Q: What does r2SCAN+rVV10 give for the reaction Si-H* + Ru(EtCp)2 → Si-Ru(EtCp)* + EtCpH (Ru(EtCp)2 = bis(ethylcyclopentadienyl)ruthenium) at a full inhibitor layer of butylphosphonic acid (bound by BuPO3H2 + H* → PC4H10O3* + H2; 5.1 per nm²) on Si(100)-(2×1), with one H on each dimer atom (1.18 nm² cell) (remark: not checked against measurements; a surface atom is drawn up, over an unknown barrier; from a constrained structure, not a true saddle; its electronic state is in doubt; other bonds change too)?
A: The transition-state energy (relative to the separated reactants) is 5.81 eV and the activation barrier (from the adsorbed state) is 6.43 eV.

Q: What does r2SCAN+rVV10 give for the reaction Si-Si + H2 → Si-H + H-Si of one molecule with one Si-Si bond in hydrogenated amorphous silicon carbide (SiC:H) with 42% H (modelled as Si40C44H60) (mean over 3 typical bonds) (remark: barely checked against measurements; the glass is a bond-switching model; probably about 0.2 eV too low, to judge by coupled cluster on molecules; at some sites a higher saddle may lie on the way; at some sites the search may have missed a lower form)?
A: The transition-state energy (relative to the free gas and the empty glass) is 2.99 eV.

Q: What does optB88-vdW//r2SCAN+rVV10 give for the reaction O-H* + Ru(acac)2(CO)2 → O-Ru(acac)(CO)2* + Hacac (Ru(acac)2(CO)2 = bis(acetylacetonato)dicarbonylruthenium) at a full inhibitor layer of acetic acid (bound by AcOH + OH* → C2H3O2* + H2O; 3.4 per nm²), less one molecule per cell, on amorphous SiO2 with 4.1 OH per nm² (1.45 nm² cell) (remark: not checked against measurements; one patch of a glass that a learned potential made; the slab has a lower form)?
A: The transition-state energy (relative to the separated reactants) is 0.06 eV, the activation barrier (from the adsorbed state) is 1.34 eV, the shift of the transition-state energy by the inhibitor (inhibited less uninhibited surface, each at its best site) is 0.58 eV, the reaction energy (from the separated reactants to the adsorbed products) is -0.70 eV and the reaction energy (from the separated reactants to the separated products) is 0.44 eV.

Q: What does rev-vdW-DF2 on r2SCAN+rVV10 geometries give for the reaction Si-OH + HCl → Si-Cl + H2O of one molecule with one Si-OH bond in a-SiO<sub>2</sub> with OH:Si = 1:6 (Si<sub>36</sub>O<sub>75</sub>H<sub>6</sub> cell) (at one typical 1.62 Å bond of the attacked SiO4 unit, leaving O attached to 1 H and 1 Si, its other bond at 114° to this one) (remark: barely checked against measurements; the glass is a bond-switching model; probably about 0.2 eV too low, to judge by coupled cluster on molecules; the highest of 2 saddles)?
A: The transition-state energy (relative to the free gas and the empty glass) is 0.88 eV and the activation barrier (from the molecule's lowest state beside the bond) is 1.33 eV.

Task: estimate the r2SCAN+rVV10 result for the reaction MoOF4 → MoOF3* + F* on amorphous HfO<sub>2</sub> with 6.7 OH/nm² (1.19 nm² of surface per supercell) (remark: this method missed its lab check on barriers; a higher saddle may lie on the way; one patch of a glass that a learned potential made; other bonds change too).
Answer: transition-state energy (relative to the separated reactants) -1.47 eV

Task: estimate the r2SCAN on r2SCAN+rVV10 geometries result for the reaction P=O + NH3 → P(NH2)-OH of one molecule with one P=O bond in P-doped amorphous SiO2 (PSG) with eight Si atoms for every P atom (simulation cell Si<sub>32</sub>P<sub>4</sub>O<sub>74</sub>) (one reaction site chosen for a low transition state: 1.45 Å double bond, attacked P 4-fold coordinated by O, doubly bonded O coordinated to 1 P) (remark: barely checked against measurements; the glass is a bond-switching model; probably about 0.2 eV too low, to judge by coupled cluster on molecules).
Answer: transition-state energy (relative to the free gas and the empty glass) 1.36 eV

Q: What does r2SCAN+rVV10 give for the reaction O-H* + Mo(NMe2)4 → O-Mo(NMe2)3* + HNMe2 (Mo(NMe2)4 = tetrakis(dimethylamido)molybdenum) at a full inhibitor layer of (dimethylamino)trimethylsilane (bound by SiMe3(NMe2) + H* → SiC3H9* + C2H7N; 2.7 per nm²) on amorphous Al2O3 with 7.2 OH per nm² (1.11 nm² cell) (remark: not checked against measurements; one patch of a glass that a learned potential made; the slab has a lower form)?
A: The transition-state energy (relative to the separated reactants) is 1.68 eV, the activation barrier (from the adsorbed state) is 2.34 eV, the shift of the transition-state energy by the inhibitor (inhibited less uninhibited surface, each at its best site) is 2.83 eV, the reaction energy (from the separated reactants to the adsorbed products) is 1.18 eV and the reaction energy (from the separated reactants to the separated products) is 1.81 eV.

Task: estimate the RPBE//r2SCAN+rVV10 result for the reaction O-H* + SiMe3(NMe2) → O-SiMe3* + HNMe2 (first ligand exchange) on hydroxylated (0001) surface of wurtzite-type ZnO, bearing 5.6 bridging OH groups per square nanometre (slab model with a 1.08 nm² lateral cell) (remark: r2SCAN+rVV10 missed its lab check on barriers; a higher saddle may lie on the way; the polar slab has an unscreened field).
Answer: transition-state energy (relative to the separated reactants) 1.43 eV and reverse barrier (from the adsorbed products) 1.75 eV

Q: What does optB88-vdW//r2SCAN+rVV10 give for the reaction [C5H9O2]* + MoCl5 → Cl* + [C5H9O2]MoCl4 at a full inhibitor layer of pivalic acid (bound by tBuCOOH + NH2* → C5H9O2* + NH3; 3.4 per nm²) on amorphous Si<sub>3</sub>N<sub>4</sub> with 4.3 NH<sub>2</sub> and 4.3 NH per 100 Å² of surface (1.16 nm² of surface per supercell) (remark: not checked against measurements; from a constrained structure, not a true saddle; its edge-sharing tetrahedra may be unusually reactive; one patch of a glass that a learned potential made; the slab has a lower form)?
A: The transition-state energy (relative to the separated reactants) is 5.00 eV and the activation barrier (from the adsorbed state) is 5.69 eV.

Q: What does optB88-vdW//r2SCAN+rVV10 give for the reaction HfCl4 → HfCl3* + Cl* at a full inhibitor layer of butanethiol (bound by BuSH → C4H9S* + ½ H2; 5.9 per nm²) on bare Mo(110) (1.54 nm² cell) (remark: not checked against measurements; the inhibitors move aside, over an unknown barrier; the top may be a constrained point on the way into the layer)?
A: The transition-state energy (relative to the separated reactants) is 2.97 eV and the shift of the transition-state energy by the inhibitor (inhibited less uninhibited surface, each at its best site) is 5.72 eV.

Q: What does r2SCAN+rVV10 give for the reaction HfCp(NMe2)3 → C11H22HfN3* + H* (by C-H scission; HfCp(NMe2)3 = (cyclopentadienyl)tris(dimethylamido)hafnium) at a full inhibitor layer of hexafluoroacetylacetone (enol) (bound by Hhfac → C5HO2F6* + ½ H2; 2.0 per nm²) on clean (110) surface of tungsten (1.48 nm² of surface per supercell) (remark: not checked against measurements)?
A: The transition-state energy (relative to the separated reactants) is -0.56 eV, the activation barrier (from the adsorbed state) is 0.50 eV and the shift of the transition-state energy by the inhibitor (inhibited less uninhibited surface, each at its best site) is 2.65 eV.

Task: estimate the rev-vdW-DF2//r2SCAN+rVV10 result for the reaction [C2F3O2]* + MoO2Cl2 → Cl* + [C2F3O2]MoO2Cl* at a full inhibitor layer of CF3COOH (bound by CF3COOH → C2O2F3* + ½ H2; 5.6 per nm²), less one molecule per cell, on bare TiN(100) (1.78 nm² cell) (remark: not checked against measurements; an unconfirmed saddle).
Answer: transition-state energy (relative to the separated reactants) 1.65 eV and activation barrier (from the adsorbed state) 2.94 eV